We ran DD-PBE0 on a neutral Zn-on-Al antisite defect in ordered ZnIn0.5Al1.5O4 [No. 166] (28-atom simulation cell) and found that its computed maximum bandgap in the neighbourhood of the Fermi energy is 3.644 eV, its computed energy of the lowest unoccupied state relative to the highest occupied state is 0.062 eV, its net spin magnetization integrated over the cell is 1 Bohr magnetons and its largest on-site spin moment is 0.208 Bohr magnetons.